DFT results

1. HfCo4Ag (F-43m), neutral N interstitial, 24-atom cell: r2SCAN maximum host-atom displacement Δr_max 0.332 Å
2. WPdNi2Ge2 (P4mm, no. 99), neutral B at an interstitial site, 24-atom cell: r2SCAN maximum host-atom displacement Δr_max 0.308 Å
3. RaAlO6I (P312), neutral I interstitial, 27-atom cell: r2SCAN (remark: doubtful: the cell's symmetry or starting geometry may have kept it from a lower structure) maximum host-atom displacement Δr_max 0.350 Å
4. BaMg2InGa (I4mm, no. 107), neutral C at an interstitial site, 25-atom cell: r2SCAN maximum host-atom displacement Δr_max 0.362 Å
5. HfSi2O6 (C2/c, no. 15), neutral O vacancy defect (site 1 of 3), 36-atom cell: HSE06 maximum host-atom displacement Δr_max 0.232 Å
6. BaSrMn2O5 (P4/mmm, no. 123), neutral Sr interstitial, 36-atom cell: r2SCAN (remark: not the ground state) maximum host-atom displacement Δr_max 1.153 Å
7. LaTa6Sn6 (P6/mmm), neutral La interstitial, 26-atom cell: r2SCAN maximum host-atom displacement Δr_max 1.100 Å
8. RbLiTeCl6 (P312, no. 149), neutral Li interstitial, 27-atom cell: r2SCAN maximum host-atom displacement Δr_max 0.275 Å
9. ScAl2N3 (Cm), neutral F interstitial, 36-atom cell: r2SCAN maximum host-atom displacement Δr_max 0.173 Å
10. Zr6CoSn2 (P-62m, no. 189), neutral Co-on-Zr antisite (14-fold site), 27-atom cell: r2SCAN maximum host-atom displacement Δr_max 0.158 Å
11. Ra2MgSb2 (Ibam, no. 72), neutral Sb interstitial, 30-atom cell: r2SCAN maximum host-atom displacement Δr_max 0.447 Å
12. ceria (CeO2), neutral Zn at an interstitial site, 24-atom cell: PBEsol maximum host-atom displacement Δr_max 0.091 Å
13. BaAuGe (P63/mmc, no. 194), neutral Ge interstitial, 24-atom cell: r2SCAN maximum host-atom displacement Δr_max 2.049 Å
14. SrLaGa2 (P-1, no. 2), neutral Sr interstitial, 32-atom cell: r2SCAN maximum host-atom displacement Δr_max 0.537 Å
15. RbBi2 (Fd-3m, no. 227), neutral Ar at an interstitial site, 24-atom cell: PBEsol maximum host-atom displacement Δr_max 0.718 Å
16. K2CdAsH (P21/m), neutral Cd interstitial, 30-atom cell: HSE06 maximum host-atom displacement Δr_max 2.124 Å
17. LaRu (P63/mmc, no. 194), neutral Xe at an interstitial site, 32-atom cell: r2SCAN maximum host-atom displacement Δr_max 1.138 Å
18. Pb2AsI (R3m, no. 160), neutral H at an interstitial site, 28-atom cell: r2SCAN maximum host-atom displacement Δr_max 0.341 Å
19. Hf5Ti2C7 (P-1), neutral C interstitial, 42-atom cell: r2SCAN maximum host-atom displacement Δr_max 0.465 Å
20. BaFe4Sb12 (Im-3, no. 204), neutral Sb vacancy defect, 34-atom cell: r2SCAN (remark: doubtful) maximum host-atom displacement Δr_max 0.179 Å
21. ordered CdSe0.5Te0.5 (P3m1, no. 156), neutral H at an interstitial site, 36-atom cell: r2SCAN maximum host-atom displacement Δr_max 1.014 Å
22. Cs2CuAuI6 (I4/mmm, no. 139), neutral Cs interstitial, 30-atom cell: r2SCAN maximum host-atom displacement Δr_max 1.687 Å
23. YCd2BiO6 (R3, no. 146), neutral O interstitial, 30-atom cell: r2SCAN maximum host-atom displacement Δr_max 0.666 Å
24. TaW2SnS8 (Imm2), neutral Li interstitial, 24-atom cell: r2SCAN+rVV10 (remark: doubtful: the cells may differ in a second way, such as a distortion that only some of them made, so their differences needn't come from the stated change) maximum host-atom displacement Δr_max 0.979 Å